Formula	Symmetry	Functional	Volume [Å³ per atom]
AuRuHfMg	F-43m	DFT-LDA	16.2